Task: estimate the ωB97X-D3(BJ) result for Rh(C2H4)2Cp + HBr → Rh(C2H4)2Br + CpH (gas phase).
Answer: length of the newly formed Rh–Br bond in the first product 2.40 Å, MBO(Rh–Br) for the new bond in the first product 0.84, Rh Hirshfeld charge (first product) 0.36 e, new H–C bond length in the second product 1.11 Å and Mayer bond order (MBO) of the newly formed H–C bond in the second product 0.92